Calculated properties

| Formula | Symmetry | System | Functional | Remark | Result | measured |
|---|---|---|---|---|---|---|
| SnTiSe₄ | P4̄2c, #112 | P = 1.5 GPa | HSE06 | doubtful | theoretical band gap 0.33 eV | - |
| TiFe₄In | F4̄3m, #216 | +2.4% (111) biaxial strain, out-of-plane dimension fixed | PBEsol | doubtful | net moment 1.04 μB/atom | - |
| CuPt-ordered Ga2PAs | R3m | at 2 GPa | HSE06@PBE | - | theoretical band gap 1.93 eV | GaP0.5As0.5 (alloy, F-43m) at ambient pressure: band gap = 2.05 eV |
| ordered GaSbSe₁.₅Te₁.₅ | P2/m, #10 | - | r2SCAN+D3(BJ) | - | density of states within about 0.2 eV of the Fermi level 0.399 states/eV per atom; shear modulus (Hill average) 15.84 GPa; Young's modulus (Hill average) 40.98 GPa; Poisson's ratio (Hill average) 0.294 | - |
| ordered NiBr₀.₅Cl₁.₅ | P1̄, #2 | ordered, space group P1̄, 43% unlike pairs | HSE06 | doubtful: it includes the strain energy of another functional's geometry | energy relative to the P1 order with 50% unlike pairs -0.389 meV/atom | - |
| CdTe | P4₂/mnm, #136 | sheared by +1.12% between the [001] and [110] axes | HSE06 | - | theoretical smallest direct gap 1.625 eV; hole mass (harmonic mean over directions) 0.315 m_e; energy relative to the unstrained cell 0.161 meV/atom; shear stress 0.123 GPa | unstrained CdTe (F-43m): band gap = 1.5 eV (bulk); unstrained CdTe (zincblende, F-43m): hole mass = 0.66 m_e |
| RbPbGeO₃F | P6̄m2, #187 | using the CsPbGeO₃F cell parameters | PBEsol | - | theoretical smallest direct gap 3.058 eV | - |
| CeZnCd | P6₃/mmc, #194 | - | HSE06 | - | net moment 0.46 μB/atom | - |